Calculated properties

According to HISS, Ni replacing Ti (Ni_Ti) in anatase TiO₂ [I4₁/amd] (net spin 1 μB at charge +1 and 0 μB at charge 0) (remark: the same atoms are lower as another defect) has a configuration-coordinate difference ΔQ between the q = +1 and q = 0 equilibrium geometries of 2.63 amu^½ Å and a maximum displacement of any atom between the q = +1 and q = 0 geometries of 0.29 Å.
According to HSE06-D3(BJ)//r2SCAN+rVV10, the ligand transfer F* + Al(C2H5)3 → C2H5* + AlF(C2H5)2, which hands C2H5 to a top Ga atom (originally bonded to 3 F and 2 O) on fluorinated β-Ga2O3(010), with 11.6 F per nm² (1.37 nm² cell) (remark: not checked against measurements; the surface is metastable, as it has a lower form) has an energy of the most strongly bound state found relative to the separated reactants of -3.57 eV and a reaction energy from the most strongly bound state found to the separated products of 2.13 eV.
At the r²SCAN level, MgZnO2 (Pmc21) with Sb on 6.25% of the Zn sites (1.3×10²¹ cm⁻³) (ordered alloy, periodic array of neutral dopants, at the undoped r2SCAN lattice, site symmetry m, no spin-orbit coupling) (remark: the same calculation in HSE06 missed its lab check; another form is close in energy, and other methods may prefer it; the Fermi level is uncertain) shows a Fermi level with the valence band maximum set to zero of 3.703 eV and an upward shift of the absorption onset energy of 1.058 eV.
At the HSE06-D3(BJ)//r2SCAN+rVV10 level, the ligand transfer F* + HCOOH → HCOO* + HF, which hands HCOO to a top Zr atom (originally bonded to 6 F) on β-ZrF₄(1̄11) slab (1.80 nm² cell) (remark: not checked against measurements; the product has a lower form) shows a ΔE_rxn (separated reactants → separated products) of 0.57 eV and an energy to desorb the gaseous product of 0.22 eV.
According to rev-vdW-DF2, the reaction SiH3N(CH3)2* → SiH2N(CH3)2* + H* on Si-terminated tetragonal MoSi2(112) precovered with 3.6 (Cp) per nm² (1.65 nm² cell) (remark: the layer rearranges into a higher form than its reference, and a lower one may exist; the search may have missed a lower arrangement of the layer) has a d(Si–H) at the transition state for the bond being cleaved of 1.62 Å, a magnitude of the TS imaginary frequency with the slab atoms held fixed of 253 cm-1, a net atomic Bader charges summed over the adsorbate in the transition state of -0.32 e and a zero-point energy contribution to the forward activation barrier of -0.01 eV.
According to HSE06 on r2SCAN geometries, O_P at the P core of the 30° Shockley partial dislocation in cubic GaP [F4̄3m] (Burgers vector 1/6⟨112⟩, line along ⟨110⟩, glide plane (111), core structure: glide set, with its core atoms paired along the line, one defect per 15.4 Å of line) (remark: not checked against measurements; includes the potential of a charged line, which depends on the cell) has a charge transition level ε(+1/-1) at the dislocation core, relative to the bulk VBM of 0.40 eV.
At the binary-encounter-Bethe (BEB) theory on G0W0 levels//ωB97X-D3(BJ) level, gaseous PtO3 (name: platinum trioxide) (remark: not checked against measurements) shows a Maxwellian electron-impact ionization rate coefficient at Te = 2 eV of 8.8e-17 m³/s, a Maxwellian electron-impact ionization rate coefficient at Te = 3 eV of 9.9e-16 m³/s, a Maxwellian electron-impact ionization rate coefficient at Te = 5 eV of 8.3e-15 m³/s and a Maxwellian electron-impact ionization rate coefficient at Te = 10 eV of 5.2e-14 m³/s.
At the ωB97M-V/C-PCM//B3LYP-D4 level, the aqueous cleavage of the Si-C bond of SiF3-C6H5 (a cluster model of a low-k film, as made or after a plasma) by OH⁻ (3 further explicit waters, etchant at 1 mol/L, associative path) (remark: this method missed its lab check) shows a maximum Gibbs energy rise from the reactants or any minimum to a later transition state at 25 °C of 125.3 kJ mol⁻¹ and a base-10 logarithm of the per-bond Eyring rate in s⁻¹ at 25 °C and an etchant concentration of 1 mol L⁻¹ of -9.2.
According to HSE06, Sn on Hf's site in monoclinic HfO2 [P21/c] (remark: a further charge may be stable) has a maximum stable charge state of 0.00 e and a lowest stable charge state of -2 e.
At the RPBE on r2SCAN geometries level, substitutional Na on the W site in amorphous W₃₉Si₂₃N₃₈ (mean over sites) (remark: not checked against measurements; a learned potential made the glass; only 2 sites gave a value; sites were chosen for an easy hop of the host's atom) shows a vacancy exchange barrier with a neighboring W vacancy of 0.59 eV.
At the r²SCAN level, an O atom (bonded to 3 In and 1 Ga; 2.78 Å from the defect) at an O vacancy with one H 2.1 Å away (charge -1; as H on metal; the missing O was bonded to 2 In and 1 Ga; the metals nearest to the vacant site are Ga at 1.6 Å, In at 2.0 Å, In at 2.2 Å, In at 3.7 Å and Ga at 3.7 Å) in amorphous In-Ga mixed oxide with a molar In-to-Ga ratio of 1:1 (remark: such values missed their lab check; a learned potential made the glass; it may ionize in a larger cell; metals trap two of the electrons, and in HSE06 such forms are almost never as stable as charge +1; the sign means little, as η is near 1) shows a C_Q (e²qQ/h) of ¹⁷O of 2.64 MHz and an electric field gradient asymmetry parameter of 0.97.
At the ωB97M-V/C-PCM//B3LYP-D4 level, aqueous H₂O₂ oxidation of the Ge–H bond in the SiGe model cluster GeH(SiH₃)F–H (3 further explicit waters, etchant at 1 mol/L, an alternative to the lowest path found, one-step oxidation) (remark: this method missed its lab check; probably too high, as this functional overestimates saddles with a long O-O bond; ωB97M-V's barriers for Ge and SiGe are far above those from measured etch rates) shows a maximum Gibbs energy rise from the reactants or any minimum to a later transition state at 25 °C of 149.1 kJ mol⁻¹.